Calculations on a sheet of In2Te3 [R-3m, no. 166] (2-layer slab) with r2SCAN+rVV10 yield a workfunction of 5.38 eV.
Calculations on the (110) surface of Heusler MnNi2Ge [Fm-3m] (4.0 Å film) with MACE-MPA-0 (machine-learned potential) yield a surface energy γ of 1.29 J/m2.
Calculations on the (100) surface of BiSbSe3 [Pnma] (5.8 Å film) with HSE yield an electron affinity χ of 4.33 eV.
With DFT-LDA, we obtain for a sheet of InS [P63/mmc, no. 194] (number of layers: 1) an electron affinity χ of 4.90 eV.
Calculations on a (100)-oriented InAl2P3 surface [Imm2, no. 44] (d_slab = 4.0 Å) with r²SCAN yield an avg. NN distance rNN of 2.321 Å, a separation of the film's two opposite outermost atomic planes of 2.372 Å and a shortest interatomic distance of 2.282 Å.
With WC, we obtain for a neutral vacancy on the Ti sublattice in B2 TiZn (32-atom cell, Zn-rich growth conditions) (remark: doubtful: it includes the strain energy of another functional's geometry) a defect formation energy of 2.04 eV.
Calculations on a (11-20)-oriented LiCrPBr surface [P3m1, no. 156] (d_slab = 7.0 Å) with GGA-PBE yield an ionization potential of 4.60 eV.
With GGA-PBEsol, we obtain for a neutral vacancy on the N sublattice (site 6 of 8) in Ge5SiN8 [Pm, no. 6] (28-atom supercell) (remark: doubtful) a net spin magnetization integrated over the cell of 0.112 μB and a largest local spin magnetic moment μ_spin of 0.007 μB.
With GGA-PBE, we obtain for a neutral S vacancy in MoSBr [F-43m] (24-atom cell) a mean outward relaxation of the nearest neighbours around the defect of -0.075 Å and a maximum host-atom displacement of 0.101 Å.
Calculations on TeSe7 [Pm-3m, no. 221] with DFT-LDA (remark: doubtful: it includes the strain energy of another functional's geometry) yield a ΔE_mix vs. Pm-3m Te and Pm-3m Se of 11.71 meV atom⁻¹.
With HSE06@PBE, we obtain for Mg3ZnGe2Si2N8 [P1, no. 1] a calculated bandgap energy of 4.60 eV.
With vdW-DF-C09, we obtain for a sheet of Zr2SSe2Te [Pm, no. 6] (number of layers: 1) (remark: doubtful: it includes the strain energy of another functional's geometry) an E_form of -1.29 eV/atom.